At the r²SCAN level, MgSc2O4 in Cmce shows an enthalpy of formation of -3.41 eV per atom.

According to HSE, Zr2V2C3N in R-3m has an enthalpy of formation of -0.93 eV per atom.